Computed values

At the HSE06+D3(BJ) level, a Bi-on-Te substitution (site 3 of 3) in trigonal Ga₂In₄Se₃Te₃ (P3m1) (sublattice concentration 1/9) (remark: doubtful: it includes the strain energy of another functional's geometry) shows a substitution energy E_sub of 1.60 eV.
According to r2SCAN+SOC, a Na-on-Ca substitution (4-fold site) in orthorhombic Ca₅Ga₃ (Fmmm) (sublattice concentration 1/20) (remark: doubtful: it includes the strain energy of another functional's geometry) has a substitution energy E_sub of 0.62 eV.
At the PET-MAD-S 1.6 (machine-learned potential) level, an Y-on-Hf substitution in orthorhombic CrHfSi (Pnma) (sublattice concentration 1/8) shows a substitution energy E_sub of 1.20 eV.
At the MACE-MPA-0 (machine-learned potential) level, a Mo-on-Zr substitution (3-fold site) in 312 MAX phase C₂SnZr₃ (sublattice concentration 1/18) shows a substitution energy E_sub of 1.37 eV.
At the vdW-DF-cx level, an Y-on-W substitution in huanzalaite (MgO₄W) (sublattice concentration 1/8) (remark: doubtful: it includes the strain energy of another functional's geometry) shows a substitution energy E_sub of 4.14 eV.
According to LDA, Cd substituting for Co in Mn2FeCoN4 (I-4) (1 in 4) (remark: doubtful: it includes the strain energy of another functional's geometry) has a substitution energy E_sub of 2.54 eV.
According to SevenNet-l3i5 (machine-learned potential), a P-on-Se substitution in rock-salt SeSn (Fm3̄m) (sublattice concentration 1/16) has a substitution energy E_sub of 0.88 eV.
According to SevenNet-0 (machine-learned potential), a Br-on-F substitution (site 1 of 6) in orthorhombic Ag₂F₇MgSc (Imm2) (sublattice concentration 1/28) has a substitution energy E_sub of 2.20 eV.
According to SevenNet-0 (machine-learned potential), Pt substituting for Cu in Nb4Cu3 (Cmmm) (1 in 12) has a substitution energy E_sub of -1.49 eV.
At the HSE06 level, an In-on-Zn substitution (next to 8 Hf, 1 Pt and 5 Zn) in tetragonal Hf₅PtZn₄ (P4/mmm) (sublattice concentration 1/16) (remark: doubtful: it includes the strain energy of another functional's geometry) shows a substitution energy E_sub of 0.47 eV.
At the HSE06 level, a Hg-on-Cd substitution (site 3 of 5) in trigonal Cd₅S₅TeZn (P3m1) (sublattice concentration 1/20) (remark: doubtful: it includes the strain energy of another functional's geometry) shows a substitution energy E_sub of 1.08 eV.
According to SevenNet-0 (machine-learned potential), a Se-on-O substitution in rhombohedral IrO₆Sr₄ (R3̄c) (sublattice concentration 1/24) has a substitution energy E_sub of 3.20 eV.
At the PBEsol level, a Nb-on-Ge substitution in LiNbO3-type GeO₃Zn (sublattice concentration 1/8) shows a substitution energy E_sub of -2.10 eV.
At the BEEF-vdW level, a Pb-on-Ag substitution in tetragonal AgHfZr (P4/nmm) (sublattice concentration 1/8) (remark: doubtful: it includes the strain energy of another functional's geometry) shows a substitution energy E_sub of 0.10 eV.
According to r2SCAN, a Pd-on-Ni substitution in rhombohedral Al₃CuNiPt₃ (R3) (sublattice concentration 1/4) has a substitution energy E_sub of -0.70 eV.
At the r2SCAN+rVV10 level, As substituting for Se (6-fold site) in K2PbZrSe4 (P2/m) (1 in 16) (remark: doubtful: it includes the strain energy of another functional's geometry) shows a substitution energy E_sub of 1.94 eV.